DFT results

clean Ge(001)-2×1, with its top layer of Si, reaction SiH2Cl2(g) → SiH2Cl* + Cl* (dissociative adsorption; the two halves go to the two atoms of one dimer) at whichever two nearby dimer atoms give the lowest path (bare Si and bare Si), 2.56 nm² cell by r2SCAN+rVV10 (remark: not checked against measurements) → adsorption energy prior to reaction, negative for binding -0.42 eV, energy change on going from the separated reactants to the product -2.33 eV, E_rxn at the most stable site found (product vs. separated reactants) -2.40 eV
β-Si3N4(0001) with 6.0 surface NH2 and 6.0 surface NH species per square nanometre, reaction N-SiH2(NEt2)* + NH3 → N-SiH2(NH2)* + HNEt2 (co-reactant's ligand exchange; following N-H* + SiH2(NEt2)2 → N-SiH2(NEt2)* + HNEt2; the grafted Si is bonded to one NH of the surface), 1.50 nm² slab cell by r2SCAN+rVV10 (remark: not checked against measurements) → adsorption energy prior to reaction, negative for binding -0.31 eV, reaction energy with both reactants and products at infinite separation 0.13 eV, energy change from separated reactants to products still adsorbed on the surface -0.21 eV, energy cost of desorbing the gaseous product from the surface 0.35 eV
fluorinated (-111) surface of monoclinic HfO2 with 18.3 F atoms per nm², ligand transfer F* + Hacac → acac* + HF, which hands acac to a top Hf atom (originally bonded to 5 F and 3 O), lateral cell area of 1.31 nm² by rev-vdW-DF2//r2SCAN+rVV10 (remark: not checked against measurements; the starting site has a lower form; the surface is metastable, as it has a lower form) → pre-reaction adsorption energy, negative for a bound state -1.15 eV, energy of the separated products relative to the separated reactants -0.31 eV
hydrogen-passivated silicon (111) surface outside the reaction site, reaction GeH4(g) → GeH3* + H* (dissociative adsorption) at two neighbouring top atoms (bare Si and bare Si), 1.15 nm² slab cell by r2SCAN+rVV10 (remark: not checked against measurements) → adsorption energy prior to reaction, negative for binding -0.16 eV, energy change on going from the separated reactants to the product -2.63 eV
otherwise H-terminated 4H-SiC(0001), reaction B(CH3)3(g) → B(CH3)2* + CH3* (dissociative adsorption) at two neighbouring top atoms (bare Si and bare Si), 0.98 nm² slab cell by RPBE//r2SCAN+rVV10 (remark: not checked against measurements; its electronic state is in doubt) → adsorption energy prior to reaction, negative for binding 0.30 eV, energy change on going from the separated reactants to the product -1.40 eV
hydroxylated α-cristobalite SiO2(101) with 4.9 single silanols per nm², reaction O-GaMe2* + H2O → O-GaMe(OH)* + CH4 (co-reactant's ligand exchange; following O-H* + GaMe3 → O-GaMe2* + CH4; the grafted Ga is bonded to one O and one OH of the surface), 1.63 nm² slab cell by rev-vdW-DF2//r2SCAN+rVV10 (remark: not checked against measurements) → adsorption energy prior to reaction, negative for binding -0.81 eV, reaction energy with both reactants and products at infinite separation -0.59 eV, reaction energy for the lowest-energy site found, between separated reactants and separated products -1.09 eV, energy change from separated reactants to products still adsorbed on the surface -0.73 eV, energy cost of desorbing the gaseous product from the surface 0.14 eV
(010)-oriented NiSi with a bare surface (Pnma axes, b shorter than a and c), etch step HBr(g) → Br (on 2 Ni and 1 Si) + H (on 1 Si) (HBr breaking its H-Br bond), lateral cell area of 1.13 nm² by RPBE//r2SCAN+rVV10 (remark: not checked against measurements; the surface is metastable, as it has a lower form) → pre-reaction adsorption energy, negative for a bound state 0.10 eV, energy change from the separated reactants to the product -1.23 eV
clean Ge(001)-(2×1) surface, ε_xx = ε_yy = −3.0%, reaction AsH3(g) → AsH2* + H* (dissociative adsorption) at the two atoms of one dimer (bare Ge and bare Ge), 2.41 nm² slab cell by rev-vdW-DF2//r2SCAN+rVV10 (remark: not checked against measurements) → adsorption energy prior to reaction, negative for binding -0.62 eV, energy change on going from the separated reactants to the product -1.35 eV
H-terminated InP(001)-(2×2), reaction AsH3(g) + H* → AsH2* + H2(g) (exchange with a surface group; the molecule's H atom bonds to the surface group's H atom, and the rest of the molecule stays on the surface) at a surface P atom, one H adsorbed on each dimer, 1.39 nm² slab cell by rev-vdW-DF2//r2SCAN+rVV10 (remark: not checked against measurements) → adsorption energy prior to reaction, negative for binding -0.30 eV, reaction energy with both reactants and products at infinite separation 0.26 eV, energy change from separated reactants to products still adsorbed on the surface 0.18 eV, energy cost of desorbing the gaseous product from the surface 0.08 eV
hydroxylated monoclinic ZrO2(-111), with 4.5 bridging OH per nm², etch step HF(g) → F (on 1 Zr) + H (on 1 O) (HF splitting its H-F bond, starting over Zr and O), periodic slab with a lateral area of 1.33 nm² by r2SCAN+rVV10 (remark: not checked against measurements) → pre-reaction adsorption energy (negative = favorable) -0.99 eV, E_rxn (product minus isolated reactants) -1.37 eV
hydrogen-covered (0001) face of 4H-SiC with bilayer-high surface steps, reaction Cl(g) + H* → HCl(g) (abstraction by a radical) at a surface C atom at a step's edge, 2.62 nm² slab cell by r2SCAN+rVV10 (remark: not checked against measurements; other bonds change too) → adsorption energy prior to reaction, negative for binding -0.50 eV, reaction energy with both reactants and products at infinite separation -0.19 eV, energy change from separated reactants to products still adsorbed on the surface -0.44 eV, energy cost of desorbing the gaseous product from the surface 0.25 eV
Ir(111), with a quarter layer of O in fcc hollows (2×2), etch step *Ir + *OH + HBr(g) → *Ir-Br + H2O(g) (HBr turning OH into H2O; once the site has reacted with 1 HBr), 1.02 nm² cell by rev-vdW-DF2//r2SCAN+rVV10 (remark: not checked against measurements; the reference surface relaxed to a lower form) → pre-reaction adsorption energy, negative for a bound state -0.69 eV, energy of the separated products relative to the separated reactants -1.47 eV, reaction energy with products still adsorbed, relative to the separated reactants -1.98 eV, desorption energy of the gaseous reaction product 0.51 eV
hydroxylated bixbyite In2O3(111), with 3.4 bridging OH per nm², etch step HF(g) → F (on 1 In) + H (on 1 O) (HF splitting its H-F bond, starting over In and O), 1.78 nm² cell by HSE06-D3(BJ)//r2SCAN+rVV10 (remark: not checked against measurements) → pre-reaction adsorption energy (negative = favorable) -0.97 eV, E_rxn (product minus isolated reactants) -1.47 eV
clean GaN(000-1)-(2×2) surface with Ga adatoms, reaction GeH4(g) → GeH3* + H* (dissociative adsorption; GeH3 goes to the Ga adatom and H to the N rest atom) at an adatom and the nearest rest atom (bare Ga and bare N), 1.05 nm² slab cell by RPBE//r2SCAN+rVV10 (remark: not checked against measurements) → adsorption energy prior to reaction, negative for binding 0.02 eV, energy change on going from the separated reactants to the product -2.79 eV
fluorinated β-Ga2O3(010), with 11.6 F per nm², ligand transfer F* + Al(CH3)3 → CH3* + AlF(CH3)2, which hands CH3 to a top Ga atom (originally bonded to 3 F and 2 O; already with 1 CH3 in place of as many F), 1.37 nm² cell by RPBE//r2SCAN+rVV10 (remark: not checked against measurements; a ligand has nearly transferred in the adsorbed state; the surface is metastable, as it has a lower form) → pre-reaction adsorption energy, negative for a bound state -0.84 eV